{"compound": "Sr₂NbTiO₆", "space_group": "P4/mmm, No. 123", "system": "+1% uniaxial strain along [001]", "method": "DFT (PBE)", "lattice constant a [Å]": 3.995, "lattice constant c [Å]": 8.091, "density [g/cm³]": 5.298, "mean distance to the nearest neighbour [Å]": 2.151, "shortest distance from Ti to its first shell of neighbours [Å]": 1.997, "longest distance from Ti to its first shell of neighbours [Å]": 2.014}
{"compound": "Pb₄HgS₅", "space_group": "I-4m2, No. 119", "method": "DFT (PBE)", "remark": "doubtful", "electron effective mass [m_e]": 0.59}
{"compound": "Mo₆C₅", "space_group": "C2/m, No. 12", "method": "DFT (PBEsol)", "volume [Å³/atom]": 11.0}
{"compound": "magnesium oxide", "space_group": "P6₃mc, No. 186", "method": "HSE06 hybrid DFT", "calculated band gap [eV]": 5.06, "measured": "MgO (Fm-3m): band gap = 7.67 eV (ground-state structure, not zinc-blende)"}